First-principles data

PBEsol+D3 run on SbNSe [P21/c] (remark: doubtful: the cell isn't fully relaxed) finished: electron effective mass m* = 0.49 m₀
r2SCAN+SOC run on Ba₃SrZn₂P₂Sb₂ [Pm] finished: electron effective mass m* = 0.58 m₀
r²SCAN run on Cd₄Zn₂S₃Se₃ [P3m1] finished: electron effective mass m* = 0.13 m₀
r2SCAN+D4 run on BaSiP₂O₈ [C2/m] finished: electron effective mass m* = 0.53 m₀
BLYP+D3(BJ)+SOC run on KCdIrH₆ [F4̄3m] finished: electron effective mass m* = 1.14 m₀
DFT-LDA run on BeCd₂Se₃ [P3m1] finished: electron effective mass m* = 0.10 m₀
r²SCAN run on Al₅N₂As₃ [I4̄m2] finished: electron effective mass m* = 0.35 m₀
GGA-PBEsol run on Cu2GaBS4 [I-4] (remark: doubtful) finished: electron effective mass m* = 0.27 m₀